Calculated properties

Within r²SCAN+rVV10, the (001) surface of tetragonal BaNi2As2 [I4/mmm] (no spin) is found to have an electron work function of 1.6 eV.
Within HSE (33% exact exchange) defect energies in mass action, GaSb doped to 10^20.56 cm⁻³ with zinc, grown at 700 °C in 10^−3 bar of hydrogen with the anion chemical potential a fraction 0.6 of the way from the anion-poor to the anion-rich limit, and subsequently annealed at 350 °C (remark: in holes, at the solubility limit) is found to have a base-10 logarithm of the doping limit per cm³ of 20.54.